Simulation summary

amorphous InGaZnO4 of low density (5.53 g/cm³), In atom (neighbours O at 2.09, 2.10, 2.13 and 2.18 Å; nearest metal In at 3.04 Å; 2.18 Å from the defect) at an O vacancy (charge +1; the missing O was bonded to 4 In; nearest metals In at 2.2 Å, In at 2.3 Å, In at 2.5 Å, In at 2.5 Å and Ga at 3.5 Å) by DFT-r2SCAN (remark: not checked against measurements; a learned potential made the glass; this method's Ga and In couplings were 30 to 70% too small in two measured radicals; the isotropic part lacks core polarization; this form is never the stable one in HSE06) → ¹¹⁵In Fermi contact hyperfine coupling 1828 MHz, ¹¹⁵In HFCC (smallest-magnitude principal component) 1786 MHz, ¹¹⁵In hyperfine coupling tensor principal component (intermediate in magnitude) 1792 MHz, largest-magnitude eigenvalue of the In-115 hyperfine matrix 1906 MHz
N on O's site in amorphous In2O3, at an O site originally bonded to In at 2.09 Å, In at 2.14 Å, In at 2.21 Å, In at 2.27 Å by HSE06 (relaxed in HSE06) (remark: a learned potential made the glass; not checked against measurements, and a related check on crystals missed; the RPA puts such levels lower in energy; one site in one model) → (1+/1-) charge transition level below the CBM 0.35 eV
acetic acid adsorbed on Si(100)-(2×1), with one OH and one H on each dimer, and every OH on the same side of the row, molecular adsorption, coverage 0.85 nm⁻² by r2SCAN+rVV10 (remark: not checked against measurements; at best metastable, as a reacted form is lower in r2SCAN+rVV10) → adsorption energy E_ads (negative = exothermic) -0.78 eV
methylated a-SiO2 representing SiOCH, with surface densities of 2.8 nm⁻² for Si-CH3 and 1.4 nm⁻² for OH, reaction O-[C4H12NSi]* + RuCp2 → O-Ru(C5H5)* + [C4H12NSi]C5H5 (RuCp2 = bis(cyclopentadienyl)ruthenium) at a full inhibitor layer of bis(dimethylamino)dimethylsilane (bound by SiMe2(NMe2)2 + H* → SiC4H12N* + C2H7N; 0.7 per nm²), in-plane cell area 1.45 nm² by optB88-vdW//r2SCAN+rVV10 (remark: not checked against measurements; one patch of a glass that a learned potential made; the slab may have a lower form) → energy change of reaction from isolated reactants to adsorbed products 2.05 eV, reaction energy from the separated reactants to the separated products 3.45 eV
gaseous AlMe2(iBu), name: isobutyldimethylaluminium by r2SCAN-D4//ωB97X-D3(BJ) → adiabatic ionization energy 7.92 eV
amorphous HfF4 (a-HfF4), ligand transfer F* + AlCl(CH3)2 → Cl* + AlF(CH3)2, which hands Cl to a top Hf atom (originally bonded to 6 F), 1.39 nm² slab cell by transition-state theory on RPBE//r2SCAN+rVV10 (remark: r2SCAN+rVV10 missed its lab check on barriers; a barrierless path may exist; a ligand has nearly transferred in the adsorbed state; a lower path may exist; much of the barrier may be the way back from a partly reacted state; one site of one small amorphous model; the products lie above the transition state) → log10 k_ads→TS (s⁻¹) at 150 °C, adsorbed state as reactant 3.1, log10 k_ads→TS (s⁻¹) at 250 °C, adsorbed state as reactant 5.1, log10 k_ads→TS (s⁻¹) at 350 °C, adsorbed state as reactant 6.5
diamond-cubic germanium in Fd-3m, cubic, O_Ge center, -1 charge state, spin 1/2, O relaxed to an interstitial-like position next to its vacated site, excluding scattering by free carriers by HSE06 (partly with r2SCAN force constants) + T-matrix and Boltzmann transport (remark: the same calculation in r2SCAN missed its lab check on dopants that give free carriers; leaves out scattering by the defect's spin or reorientation; from a small supercell, whose images affect the defect strongly; rough, as an atom is too loosely held to be harmonic) → defect concentration nd that lowers κL by 10% at 300 K 3.4e+18 cm⁻³, defect concentration nd that lowers κL by 50% at 300 K 5.5e+19 cm⁻³
Si–N bond cleavage by H3PO4 together with H3O⁺ in the silicon nitride cluster model Si(NH2)2(OH)-NHSiH3 in aqueous solution, 3 additional explicit water molecules, 1 M preassociated etchant, associative pathway by ωB97M-V/C-PCM//B3LYP-D4 (remark: this method missed its lab check; the change with temperature is unreliable; probably overstates the barrier, as another protonated group would leave first; ωB97M-V's Si-N barriers are far below those from measured etch rates) → decadic logarithm of the Eyring–Polanyi rate per bond in s⁻¹ at 80 °C with the pre-formed etchant complex at 1 mol dm⁻³ 3.2, decadic logarithm of the Eyring–Polanyi rate per bond in s⁻¹ at 160 °C with the pre-formed etchant complex at 1 mol dm⁻³ 4.8
hexagonal ruthenium in P63/mmc, hexagonal, ruthenium vacancy at the unstable stacking fault (USF) on (10-10) for a slip vector of 1/3[-12-10] by RPBE on r2SCAN geometries (remark: not checked against measurements) → segregation energy at the site closest to the fault plane (negative = bound) -0.367 eV, E_seg at the most stable site near the fault, negative for binding -0.527 eV
β-Si3N4(0001) with 6.0 NH2 and 6.0 NH per nm², etch step (*N)2(*NH)Ti(NH2) + HCl(g) → (*N)2(*NH)TiCl + NH3(g) (HCl replacing NH2; Ti in place of the reacting Si atom), 1.50 nm² cell by r2SCAN+rVV10 (remark: the saddle covers only a later part of the step; charges from the smooth valence density) → QTAIM charge of the reacting Ti atom in the transition state 2.08 e, QTAIM charge of the reacting N atom in the transition state -1.32 e, QTAIM charge of the reacting Cl atom in the transition state -0.75 e, QTAIM charge of the reacting H atom in the transition state 0.43 e
non-crystalline In–Ga–Zn oxide with [In]:[Ga]:[Zn] = 5:1:3, In atom (neighbours O at 2.04, 2.05, 2.05, 2.24 and 2.51 Å; nearest metal Ga at 3.22 Å; 2.28 Å from the defect) at an O vacancy (charge +2; the missing O was bonded to 3 In and 1 Zn; nearest metals In at 2.3 Å, In at 2.7 Å, Zn at 2.7 Å, In at 2.8 Å and In at 3.4 Å) by LAK ΔSCF on r2SCAN geometries (remark: not checked against measurements; a learned potential made the glass; includes a lasting rearrangement of the glass; without the cell's charged background, about 0.2 eV higher per unit of positive charge) → In 3d core-level binding energy shift relative to the In average in the defect-free film 0.14 eV
monoclinic gallium oxide, Ge_Ga center, charge-state-specific ground-state geometry by DD-r2SCAN (remark: not checked against measurements) → lowest eigenvalue of the elastic dipole tensor in charge state +1, with the Fermi level at the VBM (positive for lattice expansion) -1.5 eV, intermediate principal value of the force dipole tensor (elastic dipole, positive for dilation of the crystal) in the +1 charge state, EF at the valence band top -1.4 eV, elastic dipole tensor, max. principal value (q = +1, EF at VBM, > 0 for expansion) -0.4 eV
unsupported 6-cation-layer (100) slab cleaved from ferroelectric o-ZrO2 (Pca21), polar axis c, 1×2 cell, bare, doped with 1 Ti for Zr per 51 Å² cell, dopants in the outermost cation layer by r2SCAN+rVV10 (remark: not checked against measurements; the k-mesh can miss a band edge) → dopant-side surface ionization potential 8.36 eV, IE (face away from the dopants) 7.50 eV, depth of the conduction band minimum below the vacuum level of the face near the dopants 4.42 eV, electron affinity Eea of the film face away from the dopants 3.57 eV, calculated energy band gap (counting any surface states) 3.9 eV
MgCp2 adsorbed on bare Rh(111), coverage 1.01 per nm², intact by r2SCAN+rVV10 (remark: partly dissociated, with a bond stretched by over 18%; at best metastable, as a reacted form is lower in r2SCAN+rVV10) → shortest Mg-Rh bond length between adsorbate and surface 2.61 angstrom, shortest C-Rh bond length between adsorbate and surface 2.19 angstrom, shortest H-Rh bond length between adsorbate and surface 1.93 angstrom, largest Δd(Mg-C) on adsorption 1.842 angstrom, largest Δd(C-H) on adsorption 0.053 angstrom, maximum change in C–C bond length upon adsorption 0.038 angstrom
Al,Sc-codoped t-Hf0.5Zr0.5O2 (P42/nmc) with 3.12% Al and 3.12% Sc on the cation sublattice and 1.56% of O sites vacant for charge compensation, zero external stress, random alloy modelled by one Hf15Zr15AlScO63 SQS by r2SCAN+rVV10 (remark: the tetragonal cell is distorted, and is tetragonal only on average) → density (ρ) 8.019 g/cm³, effective polar optical phonon frequency 229 cm^-1
AlB2-type zirconium diboride, geometry optimized at the r²SCAN level by PBEsol + Boltzmann transport with a constant mean free path (remark: the same calculation in r2SCAN missed its lab check) → 1/(e·abs(mean RH)) at 295 K 0.354 ×10²² cm⁻³, μ_Hall/ℓ (T = 295 K, MFP ℓ in nm) 7.57 cm2/V·s
antiferrodistortive strontium titanate, V_Sr center, charge -1, spin 1/2, about C1 symmetry, nucleus: Ti with 6 O at 1.85 to 2.08 Å, 2.08 Å from the atom with the most spin, mean of 2 alike by DD-PBE0 on HSE06 geometries (remark: this charge is never the stable one; some of the distortion may be the host's own) → isotropic part of the ⁴⁷Ti hyperfine tensor 2.93 MHz, A_dip(⁴⁷Ti) (A∥ = A_iso + 2A_dip) -0.15 MHz, quadrupole coupling constant eQV_zz/h for titanium-47 9.21 MHz, net spin within the atom's Voronoi cell -0.024 electrons
non-crystalline In–Ga–Zn oxide with [In]:[Ga]:[Zn] = 4:2:3, Zn atom (bonded to 5 O at 1.96 to 2.15 Å), defect-free quenched configuration #6 by r2SCAN with semicore states (remark: such values missed their lab check; a learned potential made the glass) → nuclear quadrupole coupling constant C_Q of ⁶⁷Zn 26.3 MHz
Cr(CO)6 on bare CoSi2(111) terminated by a Si-Co-Si trilayer, molecular adsorption, coverage 0.91 nm⁻² by r2SCAN+rVV10 → shortest non-bonded adsorbate O to surface Si distance 3.59 angstrom
aqueous cleavage of the Si-O bond of Si(CH3)3-OSiH3 (a cluster model of a low-k organosilicate) by HF with acetic acid, explicit solvation by 3 extra waters, 1 molar etchant in preassociated form, direct channel, not via an adduct by PBE0-D3(BJ)/SMD//B3LYP-D4 (remark: this method missed its lab check) → maximum Gibbs energy rise from the reactants or any minimum to a later transition state at 25 °C 98.0 kJ/mol, decadic logarithm of the Eyring–Polanyi rate per bond in s⁻¹ at 25 °C with the pre-formed etchant complex at 1 mol dm⁻³ -4.4
gas-phase dissociation Ta(NtBu)(NH2)2 → Ta(NtBu)(NH2) + NH2 by B2GP-PLYP-D3(BJ)//ωB97X-D3(BJ) (remark: not checked against measurements; spin-contaminated) → ΔE_diss(0 K) 4.57 eV
the gas-phase reaction RhCl(PF3)2 → Rh(PF3)2 + Cl by ωB97M(2)//PBE0-D3(BJ) (remark: not checked against measurements) → molar reaction enthalpy at 298 K 370.7 kJ/mol
non-crystalline In–Ga–Zn oxide with [In]:[Ga]:[Zn] = 4:1:1, O atom (bonded to 3 In and 1 Ga at 1.91 to 2.21 Å), defect-free quenched configuration #1 by r2SCAN with semicore states (remark: such values missed their lab check; a learned potential made the glass) → ¹⁷O NMR quadrupolar coupling parameter C_Q 1.66 MHz
H3PO4-assisted SiF3-N(SiH3)2 + H2O reaction (aqueous Si–N cleavage, silicon nitride cluster model), 3 additional explicit water molecules, 1 M etchant, associative mechanism by PBE0-D3(BJ)/SMD//B3LYP-D4 (remark: this method missed its lab check; a lower path may exist; ωB97M-V's Si-N barriers are far below those from measured etch rates) → maximum Gibbs energy rise from the reactants or any minimum to a later transition state at 25 °C 40.4 kJ/mol, log10(k_Eyring/s⁻¹) per bond at 25 °C with 1 mol/L etchant 5.7
gaseous IrI(CO)3, name: tricarbonyliodoiridium by binary-encounter-Bethe (BEB) theory on Hartree-Fock orbitals with an ωB97M-V threshold (remark: not checked against measurements; Hartree-Fock's electronic state may differ from DFT's) → Maxwellian-averaged ionization rate coefficient at an electron temperature of 2 eV 7.8e-16 m³/s, Maxwellian-averaged ionization rate coefficient at an electron temperature of 3 eV 5.1e-15 m³/s, Maxwellian-averaged ionization rate coefficient at an electron temperature of 5 eV 2.8e-14 m³/s, Maxwellian-averaged ionization rate coefficient at an electron temperature of 10 eV 1.3e-13 m³/s
bare Cu(111), reaction [CH3S]* + Ru(tmm)(CO)3 → [CH3S]Ru(tmm)(CO)2* + CO (Ru(tmm)(CO)3 = tricarbonyl(trimethylenemethane)ruthenium) at a full inhibitor layer of methanethiol (bound by MeSH → CH3S* + ½ H2; 6.1 per nm²), 1.48 nm² cell, gas at 10 Pa by transition-state theory on r2SCAN+rVV10 (remark: not checked against measurements; an unconfirmed saddle; with estimated vibrations) → activation energy of the reaction from the adsorbed state, from the local Arrhenius slope at 250 °C 1.90 eV, log10 A (s⁻¹), reaction from the adsorbed state, 250 °C 13.0, log10 of the first-order rate constant for reaction of the adsorbed species, in s⁻¹, at 250 °C -5.3, log10 of the back-reaction rate constant in s⁻¹ at 250 °C 7.2, log10 of the reactive uptake coefficient at 250 °C -19.2
bare TiN(100), RuO4 adsorbed on a full inhibitor layer of thiophene (bound by thiophene → C4H3S* + ½ H2; 3.9 per nm²), 1.78 nm² cell, gas at 10 Pa by transition-state theory on rev-vdW-DF2//r2SCAN+rVV10 (remark: not checked against measurements; its electronic state is in doubt; with estimated vibrations) → base-10 logarithm of the equilibrium fractional coverage of the intact adsorbate at 250 °C, without reactions 0.0
clean W(110) surface, ethanol adsorbed, A = 1.13 nm², P = 10 Pa by transition-state theory on r2SCAN+rVV10 → base-10 logarithm of the equilibrium fractional coverage of the intact adsorbate at 250 °C, without reactions -1.8
zirconium-doped wurtzite Al0.75Sc0.25N (12.5% of the cation sites) with 4.17% compensating cation vacancies, zero stress, single Al28Sc12Zr6N48 SQS, lowest-energy unconstrained switching path found, 48 f.u. reversed by DFT-PBEsol (remark: not checked against measurements) → energy barrier to polarisation reversal, ΔEb 28.9 meV per formula unit
gaseous AlF3(CO)⁻, doublet, anion of: carbonyltrifluoroaluminium by ωB97X-D3(BJ) → energy of zero-point vibrations 0.377 eV, minimum harmonic frequency ω_min 74 cm^-1, ω_max (harmonic) 1900 cm^-1
gas-phase reaction Ni(tmeda)Cl2 + Si2H6 → NiH(tmeda)Cl + SiH3SiH2Cl, tmeda: tetramethylethylenediamine by PBE0-D3(BJ)//ωB97X-D3(BJ) (remark: not checked against measurements; the saddle lies below the separated products) → ΔH‡(298 K) relative to separated reactants on the triplet surface 69.4 kJ/mol
an O vacancy with added NH near the interface of amorphous SiO2 on amorphous InGaZnO4, 6.4 Å into the amorphous InGaZnO4 from interface 1 by DFT-HSE06 (remark: one site in one model; the passivant doesn't stay bonded at the defect) → total spin magnetic moment (q = +3) 1 μ_B, max. Hirshfeld spin per atom (N, q = +3) 0.61 μ_B